Computed values

* interstitial O near the SiO₂/4H-SiC interfaces on both polar faces, 4H-SiC (0001) Si-face/SiO₂, interface 1, 7.2 Å into the 4H-SiC, charge +2 bonded to 1 C and 2 Si, charge -2 bonded to 4 Si: DFT-r2SCAN (remark: one site in one model; a metastable level in HSE06; the same calculation in HSE06 missed its lab check) ε(-1/-2) − E_VBM, 4H-SiC 0.62 eV